DFT results

- monolayer of MoS2, then modified (S replaced by 2 O: 5.7 per nm²), recoil ejection of SO2 from the surface, center-of-mass impulse on SO2 along the outward normal, with its S atom 0.71 Å below the highest atom and 2 S-O bonds to the substrate, cell area 1.40 nm², T = 0 K: r2SCAN mean length of its S-O bonds to the surface (before the kick) 1.57 Å, mean S-O bond length within the group (before the kick) 1.42 Å, total Bader charge of the group (before the kick) 1.29 e, Bader charge of the kicked S (before the kick) 3.93 e, mean Bader charge of the O bonded to it (before the kick) -1.23 e